Calculated properties

DFT-PBEsol gives monoclinic Cd3Ni4Ge3 (space group P2/m) (at p = 20 GPa) a N(E) within ~0.2 eV of E_F of 0.308 states/eV per atom. DFT-PBE predicts that tetragonal MoWGeSi3 (space group P4mm) ((001) plane strained biaxially by -2%) has a N(E) within ~0.2 eV of E_F of 0.135 states/eV per atom.